DFT results

- interstitial carbon near the interfaces of SiO2 on the polar basal faces of 4H-SiC, 0.7 Å into the 4H-SiC from interface 2, the C face, (000-1), of 4H-SiC against SiO2, bonded to 1 C + 3 Si at charge +2, bonded to 1 C + 1 H + 2 Si at charge -2: hybrid DFT (HSE06) (remark: one site in one model; the defect moves or rebonds away from this site; its depth differs with its charge; this method missed its lab check) isotropic C-13 hyperfine coupling of the atom with the largest spin density, charge state -1 79.7 MHz